Calculated properties

1. monoclinic HfO2 (space group P21/c), N on O's site next to Zr on Hf's site, charge -1, on the O site with 4 Hf at 2.14 to 2.25 Å: DFT-r2SCAN atoms-in-molecules (AIM) charge of one oxygen atom 2.1 Å from the defect's center -1.29 e, O Bader charge (mean of 2 atoms, 2.2 Å from defect centre) -1.35 e, Hf Bader charge (mean of 2 atoms, 2.6 Å from defect centre) 2.60 e, atoms-in-molecules (AIM) charge of one hafnium atom 2.7 Å from the defect's center 2.60 e, Bader charge of one O atom 3.0 Å from the defect center (lower value of the 2 types at that distance) -1.36 e, 2-atom average QTAIM charge for the higher-valued of 2 kinds of O site 3.0 Å from the defect centre -1.30 e